orthorhombic ScAgTe₂O₈ [Cmmm], (1 0 0) facet, film thickness 10.1 Å; revTPSS (remark: doubtful: it includes the strain energy of another functional's geometry); surface energy γ 1.44 J/m²
monoclinic FePdNi₄ [C2/m]; DFT (PBEsol); a-axis length 7.968 Å; b 3.534 Å; c lattice constant 5.083 Å; crystal density 9.727 g/cm3; mean NN distance 2.470 Å; angle β between the conventional lattice vectors a and c 108.7 deg
trigonal Mg₂Sc₃Pd₄ [P3̄m1]; HISS; computed bandgap 0.00 eV
rhombohedral FrOsF₆ [R3̄], (112̄0) facet, film thickness 12.1 Å; r2SCAN+D3(BJ)-ATM; largest local spin magnetic moment μ_spin 1.670 μB
rhombohedral Ba₂Pd₆SiP [R3̄m], neutral antisite Si on the Pd sublattice (SiPd), periodic cell with 30 atoms; r2SCAN meta-GGA; mean density of states in a window of roughly ±0.4 eV centred on EF 0.350 states/eV per atom
orthorhombic Cu₄ZnHgSn₂Se₄Te₄ [Amm2]; r2SCAN meta-GGA; mean interatomic distance between zinc and its 4 nearest neighbouring atoms 2.597 Å
Mg4Pt2GaGe, (11-20) film, about 11 Å thick (on the ordered crystal's own axes); HISS; computed bandgap 0.00 eV
rhombohedral Sc₄Ir₂Si [R3̄m], (101̄1) facet, film thickness 15.4 Å; DFT (PBEsol); mean density of states in a window of roughly ±0.2 eV centred on EF 0.641 states/eV per atom